Simulation summary

ordered CdSe0.75Te0.25 (space group Cm, no. 8) | SCAN | volume: 30.0 Å³ per atom
Ga4AlPAs4 (010) (space group Cm, no. 8), 4.0 Å film | HSE06@PBE | electron affinity: 3.40 eV
SnSiS2Se2 (space group C2, no. 5), Bi(Si), under +3% of biaxial strain in the (001) plane ({110} on the underlying tetragonal axes), 1 in 5 | DFT (PBEsol) | lattice constant a: 8.186 Å | lattice constant b: 9.732 Å | lattice constant c: 5.742 Å | mean distance from the doped site to its 4 nearest neighbours: 2.662 Å | change in volume per atom: 1.858 %
Co2NiCu2 (001) (space group Immm, no. 71), 6.2 Å film | DFT (PBEsol) | magnetic moment: 0.90 μB per atom